{"compound": "tetragonal MgTi2Cu3 intermetallic", "space_group": "P4/mmm", "method": "HSE06", "electronic density of states near the Fermi level (within about 0.2 eV) [states/eV per atom]": 0.468, "spin polarization P close to the Fermi level [%]": -3.98, "maximum atom-resolved spin moment [μB]": 0.817}